{"compound": "gaseous AlMe3", "system": "name: trimethylaluminium (TMA)", "method": "binary-encounter-Bethe (BEB) theory on Hartree-Fock orbitals with an ωB97M-V threshold", "remark": "not checked against measurements", "peak total electron-impact ionization cross section [Å²]": 12.6, "electron energy at the peak of the ionization cross section [eV]": 67}
{"compound": "silicon dangling bond with two Si neighbors and one O neighbor, near the interface between Si(001) and SiO2", "system": "1.2 Å into the Si from interface 1, total charge 0, reaction: Si• + H2O → Si-OH + H", "method": "HSE", "remark": "one path at one site in one model; the released atom ends up bonded, not free; an end point may not be fully relaxed; not checked against measurements", "energy of the final state relative to the neutral dangling bond alone and H2O in the gas [eV]": -0.77}
{"compound": "bare Si(100), with buckled dimers (p(2×2))", "system": "reaction N2H4 → NHNH2* + H* (dissociative adsorption), 1.18 nm² cell", "method": "r²SCAN+rVV10", "remark": "not checked against measurements", "adsorption energy before reaction (negative if bound) [eV]": -1.88, "reaction energy (from the separated reactants to the product) [eV]": -2.24, "reaction energy (from the separated reactants to the product, at the best site found) [eV]": -2.78}
{"compound": "a-SiO2 (4.1 OH/nm²)", "system": "reaction O-H* + SiH3(NiPr2) → O-SiH2(NiPr2)* + H2 (SiH3(NiPr2) = (diisopropylamino)silane), 1.45 nm² cell", "method": "r²SCAN+rVV10", "remark": "this method missed its lab check on barriers; one patch of a glass that a learned potential made; the slab has a lower form", "transition-state energy (relative to the separated reactants) [eV]": 0.51}
{"compound": "product complex of the gas-phase protolysis Mo(N(CH3)2)4 + HCl → Mo(N(CH3)2)3Cl + HN(CH3)2", "system": "singlet", "method": "PBE0-D3(BJ)//ωB97X-D3(BJ)", "remark": "not checked against measurements", "enthalpy at 298 K relative to the separated reactants [kJ/mol]": -108.7}
{"compound": "hydrogenated amorphous silicon carbonitride (SiCN:H) with 21% H (modelled as Si46N32C26H28)", "system": "one Kr atom, at one cell's bottleneck, in a ring of 11 Si, 5 C and 6 N atoms, centred 1.73 Å from the nearest atom of the undisturbed glass, closest contact Kr to H 2.34 Å, at the transition state", "method": "r²SCAN+rVV10", "remark": "the glass is a bond-switching model", "harmonic wavenumber of the guest with the glass held still (highest mode) [cm-1]": 170, "harmonic wavenumber of the guest with the glass held still (2nd highest mode) [cm-1]": 60}
{"compound": "ZnInGaO4", "space_group": "R3m", "system": "P on O's site, ordered model, (3 Ga + 1 Zn)-coordinated O site, charge -1, no free-carrier scattering, 1e20 defects/cm³, averaged over directions", "method": "HSE06 (partly with r²SCAN force constants) + T-matrix and Boltzmann transport", "remark": "the same calculation in r2SCAN missed its lab check on dopants that give free carriers; the real, disordered material conducts heat much less well", "lattice thermal conductivity at 300 K (with only the defect's mass change) [W/(m K)]": 25.3}
{"compound": "orthorhombic perovskite ZrPbO3", "space_group": "Pbam, no. 55", "system": "point defect Sn_Pb, on the 4g site with 4 O neighbours at a mean 2.50 Å, in the growth that favours it most, with chemical potentials relative to the elements of -0.8 eV for Sn and 0 eV for Pb", "method": "r²SCAN with HSE06 band edges", "remark": "not checked against measurements", "formation energy with Fermi level at valence band top (charge +2) [eV]": -1.70, "formation energy with Fermi level at valence band top (charge +1) [eV]": -0.12, "formation energy with Fermi level at valence band top (charge 0) [eV]": 1.07, "formation energy with Fermi level at valence band top (charge -1) [eV]": 5.11, "formation energy with Fermi level at valence band top (charge -2) [eV]": 8.51, "formation energy with Fermi level in mid gap [eV]": 1.07}
{"compound": "3C-SiC", "space_group": "F-43m, no. 216", "system": "point defect V_Si, 3C polytype, charge +1, spin 1/2, about C2v symmetry, nucleus: Si with 4 C at 1.86 to 1.90 Å, 3.72 Å from the atom with the most spin, mean of 4 alike", "method": "HSE", "remark": "a lower, rearranged state exists; the state is in doubt; may be spin-contaminated", "net spin on the atom (in its Voronoi cell) [electrons]": -0.005, "net s spin on the atom (in its PAW sphere) [electrons]": 0.001, "net p spin on the atom (in its PAW sphere) [electrons]": 0.004, "net d spin on the atom (in its PAW sphere) [electrons]": -0.005}
{"compound": "Mo(110) (clean surface)", "system": "inhibitor layer of methanethiol (bound by MeSH → CH3S* + ½ H2), 1.54 nm² cell", "method": "r²SCAN+rVV10", "remark": "this method missed its lab check on layers' densities and losses; its electronic state is in doubt", "saturation coverage (until sites run out or further molecules gain over 2.0 eV less than the first) [molecules per nm²]": 7.8}
{"compound": "cyclo[CCCH2CH2CHCHCH2CH]_ad + O_ad → cyclo[CCCH2CH2CCHCH2CH]_ad + OH_ad on the (211) surface of Rh", "method": "rev-vdW-DF2", "remark": "not checked against measurements", "reaction energy (each species adsorbed separately) [eV]": 0.22}
{"compound": "hafnium-doped rocksalt Al0.67Sc0.33N, dopant site fraction 6.25%, compensating cation-vacancy site fraction 2.08%", "system": "stress-free, one quasi-random Al28Sc16Hf3N48 cell", "method": "r²SCAN+rVV10", "effective coordination number of Al": 5.8, "mean bond length of Al [Å]": 2.073, "effective coordination number of Sc": 5.8, "mean bond length of Sc [Å]": 2.172, "effective coordination number of Hf": 5.9, "mean bond length of Hf [Å]": 2.152}
{"compound": "gas-phase reaction [Lu(NMe2)3]2 → 2 Lu(NMe2)3", "method": "a collision-limit estimate on PBE0-D3(BJ)", "remark": "not checked against measurements", "log10 of an upper bound on the high-pressure rate constant in s⁻¹ (200 °C)": -10.3, "log10 of an upper bound on the high-pressure rate constant in s⁻¹ (300 °C)": -5.1, "log10 of an upper bound on the high-pressure rate constant in s⁻¹ (400 °C)": -1.4}
{"compound": "loss of H⁻ from AlH2(NH3) on gas-phase electron attachment to leave neutral AlH(NH3)", "method": "PBE0-D3(BJ)//ωB97X-D3(BJ)", "remark": "not checked against measurements", "thermochemical threshold energy at 0 K [eV]": 1.95}
{"compound": "aqueous reaction between the OH⁻ anion and Si(SiH3)3-H (a cluster analogue of silicon) that breaks the Si–H bond", "system": "3 further explicit waters, etchant at 1 mol/L, associative path", "method": "r²SCAN-D4/SMD//B3LYP-D4", "remark": "this method missed its lab check", "Gibbs energy barrier at 25 °C (largest rise from the reactants or any minimum reached first) [kJ/mol]": 64.7, "log10 of the Eyring rate per bond in s⁻¹ (25 °C, 1 mol/L of etchant)": 1.5}
{"compound": "amorphous SiBCN with 8% H (modelled as Si28B24N54C8H10)", "system": "reaction B-N + H2O → B-OH + H-N of one molecule with one B-N bond, at one 1.49 Å bond picked as typical, with the attacked B bonded to 2 N and 1 C, and the leaving N to 1 B and 2 Si at angles of 104° and 129° to the bond", "method": "transition-state theory on r²SCAN+rVV10", "remark": "not checked against measurements; the glass is a bond-switching model; this glass's gap and easiest reactions may be those of defects; may be several orders of magnitude too high; no tunnelling or back reaction", "log10 of the rate constant in s⁻¹ (once the molecule is beside the bond, 25 °C)": -15.2, "log10 of the rate per bond in s⁻¹ (in equilibrium with the gas at 1 bar, 25 °C)": -15.2}
{"compound": "amorphous HfO2 with 6.7 OH per nm²", "system": "reaction O-[C3H9Si]* + Hf(NMe2)4 → O-Hf(NMe2)3* + [C3H9Si]NMe2 (Hf(NMe2)4 = tetrakis(dimethylamido)hafnium) at a full inhibitor layer of methoxytrimethylsilane (bound by SiMe3(OMe) + H* → SiC3H9* + CH4O; 2.5 per nm²), 1.19 nm² cell", "method": "rev-vdW-DF2//r²SCAN+rVV10", "remark": "not checked against measurements; an unconfirmed saddle; one patch of a glass that a learned potential made; other bonds change too", "transition-state energy (relative to the separated reactants) [eV]": 1.06, "activation barrier (from the adsorbed state) [eV]": 1.76}
{"compound": "the reaction acac* + O* → CH3C(O)CHC(CH2)O* + OH* on Ni(111)", "system": "acac: acetylacetonate", "method": "RPBE//rev-vdW-DF2", "remark": "no saddle was found on the path", "energy of the proposed path's top above the separately adsorbed reactants [eV]": 0.95}
{"compound": "a-InGaZnO (In:Ga:Zn = 1:1:4)", "system": "O atom (bonded to 1 In and 3 Zn; 3.58 Å from the defect) at interstitial H (charge +1; as a hydroxyl; nearest metals Zn at 2.4 Å, Zn at 2.4 Å, Zn at 2.5 Å, Zn at 2.7 Å and Zn at 2.8 Å)", "method": "HSE06 on r²SCAN geometries", "remark": "such values missed their lab check; a learned potential made the glass", "quadrupole coupling C_Q of ¹⁷O [MHz]": 3.14}
{"compound": "the gas-phase ligand exchange Ir(CH2CHCH2)(CO)3 + SiH2Cl2 → IrCl(CO)3 + SiH2ClCH2CHCH2", "method": "ωB97X-D3(BJ)", "Ir-C distance (reacting bond in the first reactant) [Å]": 2.13, "Ir-C Mayer bond order (reacting bond in the first reactant)": 1.79, "Hirshfeld charge on the Ir in the first reactant [e]": 0.07, "Si-Cl distance (reacting bond in the second reactant) [Å]": 2.04, "Si-Cl Mayer bond order (reacting bond in the second reactant)": 1.18, "Hirshfeld charge on the Si in the second reactant [e]": 0.35}
{"compound": "a-InGaZnO (In:Ga:Zn = 4:2:3)", "system": "Zn atom (bonded to 5 O; 3.54 Å from the defect) at interstitial H (charge +1; as a hydroxyl; nearest metals In at 2.6 Å, In at 2.7 Å, Zn at 2.9 Å, In at 3.2 Å and In at 3.3 Å)", "method": "r²SCAN", "remark": "such values missed their lab check; a learned potential made the glass", "quadrupole coupling C_Q of ⁶⁷Zn [MHz]": 22.0, "field-gradient asymmetry η": 0.15}
{"compound": "interstitial hydrogen in amorphous indium zinc oxide (In:Zn = 1:5)", "system": "charge -1, with H bonded to Zn at 1.62 Å, In at 2.07 Å, and 2.56 Å from the nearest O", "method": "r²SCAN", "remark": "a learned potential made the glass; this method's wavenumbers just missed their lab check", "highest harmonic wavenumber of H [cm-1]": 1509, "Bader charge of H [e]": -0.42}
{"compound": "Ce-doped polar orthorhombic Hf0.5Zr0.5O2 (Pca2₁) with Ce on 6.25% of cation sites", "system": "(001) film at -1% biaxial strain, one quasi-random Hf15Zr15Ce2O64 cell, uniform polarization reversal with the polar and spacer layers swapping roles", "method": "r²SCAN", "remark": "the same calculation in r2SCAN+rVV10 missed its lab check; real films switch at far lower fields", "intrinsic coercive field from the path's steepest slope (forward) [MV/cm]": 12.6, "intrinsic coercive field from the path's steepest slope (backward) [MV/cm]": 12.2}
{"compound": "gas-phase dissociative ionization e⁻ + tBu-dad → (CH3)3CNCHCNC(CH3)3⁺ + H + 2 e⁻", "system": "parent molecule: 1,4-di-tert-butyl-1,4-diazabutadiene", "method": "PBE0-D3(BJ)//ωB97X-D3(BJ)", "thermochemical threshold energy at 0 K [eV]": 9.52}
{"compound": "HO2⁻-induced Ga–N scission in Ga(OH)2(H2O)-NHGa(OH)2(H2O) (a cluster mimicking GaN) in aqueous medium via a pathway that preserves the reagent's O–O bond", "system": "3 further explicit waters, etchant at 1 mol/L, a path on which the metal first binds the new group", "method": "ωB97M-V/SMD//B3LYP-D4", "remark": "this method missed its lab check; includes the metal's uptake of water; the metal may hold too few waters; forms with a further bridge, which can be much lower, were left out", "Gibbs energy of the reactant complex relative to the separated reactants (25 °C) [kJ/mol]": -54.2, "Gibbs energy of the first transition state relative to the separated reactants (Ga-O forms and H transfer, 25 °C) [kJ/mol]": -12.3, "Gibbs energy of the intermediate relative to the separated reactants (with the bond whole and a new group other than water on the metal, 25 °C) [kJ/mol]": -47.3, "Gibbs energy of the second transition state relative to the separated reactants (Ga-N breaks, 25 °C) [kJ/mol]": 17.1, "Gibbs energy of the product complex relative to the separated reactants (25 °C) [kJ/mol]": -57.0}
{"compound": "bixbyite In2O3", "space_group": "Ia-3", "system": "Ga on In's site next to interstitial H, charge +1, C1 symmetry, local vibrational mode: the 3rd highest of 4, a bend or wag of H across its bond to O", "method": "PBEsol at r²SCAN's lattice", "harmonic wavenumber [cm-1]": 914}
{"compound": "LaNiAsO", "space_group": "P4/nmm", "system": "r2SCAN structure", "method": "r²SCAN + spin-orbit coupling", "ballistic conductance per area (across the (001) plane) [×10¹⁵ S/m²]": 0.0352, "ballistic conductance per area (across the (100) plane) [×10¹⁵ S/m²]": 0.564, "ballistic conductance per area (across the (110) plane) [×10¹⁵ S/m²]": 0.535, "ballistic conductance per area (across the (101) plane) [×10¹⁵ S/m²]": 0.506, "ballistic conductance per area (across the (111) plane) [×10¹⁵ S/m²]": 0.505}
{"compound": "amorphous indium gallium oxide with an atomic In:Ga ratio of 2:1", "system": "O atom (bonded to 2 In and 2 Ga; 3.12 Å from the defect) at an O vacancy holding one H (charge +1; as H on metal; the missing O was bonded to 2 In and 1 Ga; nearest metals Ga at 1.9 Å, In at 2.0 Å, In at 2.1 Å, Ga at 3.4 Å and In at 3.6 Å)", "method": "HSE06 on r²SCAN geometries", "remark": "such values missed their lab check; a learned potential made the glass", "quadrupole coupling C_Q of ¹⁷O [MHz]": 3.15}
{"compound": "SiH2(GeH3)-H + HF (Si-H cleavage in water, SiGe cluster model)", "system": "3 further explicit waters, etchant at 1 mol/L, associative path", "method": "DLPNO-CCSD(T)/CBS//B3LYP-D4 plus ωB97M-V/SMD solvation", "remark": "this method missed its lab check; in ωB97M-V/SMD it lies below a neighboring minimum, so is no barrier from that side", "Gibbs energy of the first transition state relative to the separated reactants (Si-F forms and 2 H transfers, 25 °C) [kJ/mol]": 83.5}
{"compound": "interstitial fluorine in amorphous gallium zinc oxide (Ga:Zn = 1:5)", "system": "at a site where it rests at charge -1 as a fluoride ion, with F bonded to Ga at 1.99 Å, Zn at 2.13 Å, Zn at 2.19 Å, Fermi level at the conduction band minimum, against ½F2", "method": "DD-PBE0", "remark": "a learned potential made the glass; not checked against measurements; one site in one model", "formation energy (charge -1) [eV]": -3.70}
{"compound": "TiN(111), with a full layer of NH in the places of the next N", "system": "band of the skeletal bend at NH bonded to three Ti (mixed with the antisymmetric Ti-N stretch of NH bonded to three Ti; Ti-N stretch of NH bonded to three Ti; 21 modes per cell), 0.9 nm² cell", "method": "r²SCAN+rVV10", "remark": "not checked against measurements; an idealized termination; less sure, as it couples to atoms that were held", "infrared intensity (per cell, field normal to the surface) [km/mol]": 0.0}
{"compound": "Ru", "space_group": "P63/mmc, no. 194", "system": "pair of substitutional aluminum atoms on the Ru sublattice, 96-site supercell, 4.36 Å apart, on lattice sites 4.27 Å apart, sharing 3 host neighbours", "method": "PBEsol on rescaled r²SCAN geometries", "remark": "the same calculation in r2SCAN missed its lab check on indium's pairs in Cu and Ag; the interaction reaches far, so further shells and periodic images may matter", "binding energy (positive if they attract) [eV]": -0.357}